First-principles data

Task: estimate the non-spin-polarized r2SCAN+rVV10//rev-vdW-DF2 in VASP result for the reaction Al(C2H5)3* → Al(C2H5)2* + C2H5* on RhAl(110) (remark: the same calculation in rev-vdW-DF2 missed its lab check; these minima needn't be the lowest).
Answer: forward E_b with the local minimum just ahead of the TS on the path as initial state 0.083 eV and reverse activation energy relative to the adjacent product-side local minimum 0.128 eV

Task: estimate the PBE0-D3(BJ)/SMD//B3LYP-D4 result for the aqueous cleavage of the Si-Si bond of Si(OSiH3)(SiH3)2-SiH3 (a cluster model of silicon under its native oxide) by water (3 further explicit waters, in pure water, associative path) (remark: this method missed its lab check).
Answer: ΔG of the reactant complex vs. separated reactants (25 °C) 22.8 kJ mol⁻¹, Gibbs free energy of the first transition state (Si-O bond formation and 2 H transfers) relative to the separated reactants at 25 °C 94.7 kJ mol⁻¹, ΔG of the first intermediate (adduct) vs. separated reactants at 25 °C 95.1 kJ mol⁻¹, G(TS2) − G(separated reactants) for the Si–Si bond-breaking step at 25 °C 107.4 kJ mol⁻¹, ΔG of the second intermediate vs. separated reactants (bond broken, new group bound to the center, 25 °C) 100.6 kJ mol⁻¹ and G(product complex) − G(separated reactants) at 25 °C -49.8 kJ mol⁻¹

Q: What does r2SCAN on HSE06 geometries give for an O interstitial (O(i)) in c-In2O3 (charge -1, spin 1/2, about C1 symmetry, nucleus: O with 4 In at 2.10 to 2.42 Å and 1 O at 2.23 Å, 2.23 Å from the atom with the most spin) (remark: this charge is never the stable one)?
A: The C_Q(¹⁷O) is -3.61 MHz and the spin density integrated over the atom's Voronoi cell is 0.268 electrons.

Task: estimate the ωB97M-V//ωB97X-D3(BJ) result for the gas-phase ion-pair formation e⁻ + SiH2(nBu) → SiH(nBu)⁺ + H⁻ + e⁻ (remark: not checked against measurements).
Answer: thermodynamic threshold (T = 0 K) 9.52 eV